First-principles data

a-InZnO (In:Zn = 1:5), Zn atom (bonded to 4 O; 3.20 Å from the defect) at two interstitial H from a split H2 (charge 0; as one H on metal and a hydroxyl; the metals nearest to either H are Zn at 1.6 Å, Zn at 2.4 Å, Zn at 2.5 Å, In at 2.6 Å and In at 2.7 Å) by r2SCAN (remark: not checked against measurements; a learned potential made the glass; includes a lasting rearrangement of the glass; with the core hole its sign may differ) -> initial-state Zn 1s binding-energy shift (relative to its element's mean in the defect-free film) -0.52 eV, initial-state Zn 1s binding-energy shift (relative to the same atom without the defect) -0.22 eV
a-InZnO (In:Zn = 1:2), Zn atom (bonded to 4 O; 3.72 Å from the defect) at an O vacancy with two H 4.3 Å away (charge 0; as two H on metals; the missing O was bonded to 4 In; the metals nearest to the vacant site are In at 2.2 Å, In at 2.7 Å, In at 2.7 Å, In at 2.9 Å and Zn at 3.0 Å) by r2SCAN (remark: not checked against measurements; a learned potential made the glass; includes a lasting rearrangement of the glass; with the core hole its sign may differ) -> initial-state Zn 1s binding-energy shift (relative to its element's mean in the defect-free film) -0.60 eV, initial-state Zn 1s binding-energy shift (relative to the same atom without the defect) -0.31 eV
a-GaZnO (Ga:Zn = 1:2), Zn atom (bonded to 3 O; 2.41 Å from the defect) at an O vacancy (charge +2; the missing O was bonded to 4 Zn; nearest metals Zn at 1.9 Å, Zn at 2.1 Å, Zn at 2.4 Å, Zn at 3.0 Å and Zn at 3.3 Å) by r2SCAN (remark: not checked against measurements; a learned potential made the glass; without the cell's charged background, about 0.2 eV higher per unit of positive charge; with the core hole its sign may differ) -> initial-state Zn 1s binding-energy shift (relative to its element's mean in the defect-free film) 0.76 eV, initial-state Zn 1s binding-energy shift (relative to the same atom without the defect) -0.17 eV
a-GaZnO (Ga:Zn = 1:5), Zn atom (bonded to 5 O; 2.82 Å from the defect) at interstitial H (charge -1; as a hydroxyl; nearest metals Zn at 2.3 Å, Zn at 2.3 Å, Zn at 2.4 Å, Zn at 2.4 Å and Zn at 2.5 Å) by r2SCAN (remark: not checked against measurements; a learned potential made the glass; it may ionize in a larger cell; metals trap two of the electrons, and in HSE06 such forms are almost never as stable as charge +1; includes a lasting rearrangement of the glass; without the cell's charged background, about 0.2 eV higher per unit of positive charge; with the core hole its sign may differ) -> initial-state Zn 1s binding-energy shift (relative to its element's mean in the defect-free film) -0.21 eV, initial-state Zn 1s binding-energy shift (relative to the same atom without the defect) -0.09 eV
a-InZnO (In:Zn = 1:3), Zn atom (bonded to 4 O; 3.19 Å from the defect) (the lower in shift of 2 such) at interstitial H (charge -1; as a hydroxyl; nearest metals Zn at 2.4 Å, Zn at 2.7 Å, Zn at 2.7 Å, In at 2.8 Å and In at 2.9 Å) by r2SCAN (remark: not checked against measurements; a learned potential made the glass; it may ionize in a larger cell; metals trap two of the electrons, and in HSE06 such forms are almost never as stable as charge +1; includes a lasting rearrangement of the glass; without the cell's charged background, about 0.2 eV higher per unit of positive charge; with the core hole its sign may differ) -> initial-state Zn 1s binding-energy shift (relative to its element's mean in the defect-free film) -0.27 eV, initial-state Zn 1s binding-energy shift (relative to the same atom without the defect) -0.07 eV